| Formula | Case | Method | Remark | Result |
|---|---|---|---|---|
| a-InGaZnO4 (cooling rate 270 K/ps) | Zn atom (bonded to 4 O; 3.28 Å from the defect) at an O vacancy (charge 0; the missing O was bonded to 1 In and 2 Ga; nearest metals Ga at 1.7 Å, In at 2.0 Å, Ga at 2.1 Å, Ga at 3.0 Å and Zn at 3.3 Å) | LAK on r2SCAN geometries | such values missed their lab check; a learned potential made the glass | nuclear quadrupole coupling constant C_Q of ⁶⁷Zn 28.7 MHz |
| amorphous InGaZnO_x (In/Ga/Zn molar ratio 2/1/1) | Zn atom (bonded to 4 O at 1.87 to 2.30 Å), pristine structure from quench run 6 | DFT (r2SCAN) | such values missed their lab check; a learned potential made the glass; the sign means little, as η is near 1 | nuclear quadrupole coupling constant C_Q of ⁶⁷Zn -37.6 MHz; asymmetry η_Q of the quadrupole coupling tensor 0.95 |